First-principles data

We ran HSE on WMoBi₄O₁₂ (Cm) (remark: doubtful: it includes the strain energy of another functional's geometry) and found that its energy of mixing ΔE_mix (reference states: Bi₂WO₆ and Bi₂MoO₆, both in space group C2/m) is -0.244 meV per atom.